Calculated properties

crystal & space group & method & heat of formation [eV per atom] \\
\hline
S$_{4}$SnZr & P2/m & rev-vdW-DF2 & -1.0 \\